With DFT (r2SCAN), we obtain for the O-site F dopant in a-InGaZnO4 (270 K/ps quench) (fluoride-type F with nearest neighbors Zn and In at 2.02 and 2.04 Å, defect in the +1 state) (remark: a learned potential made the glass) a highest harmonic LVM wavenumber of the defect in a rigid host of 487 cm-1 and an AIM charge q(F) of that atom of -0.78 e.